Simulation summary

Q: What does HSE give for Ca2UH8 (Immm)?
A: The computed band gap is 2.25 eV.